Simulation summary

formula, theory, remark, formation energy [eV per atom]
non-crystalline 64.5SiO2–24.5La2O3–4.5Al2O3–6.5TiO2 (mol%), r2SCAN, a learned potential made the glass, -3.278